Fe2MoO6 (Aea2) by r²SCAN+U => energy change from FM to the most stable non-FM ordering -204.8 meV per magnetic atom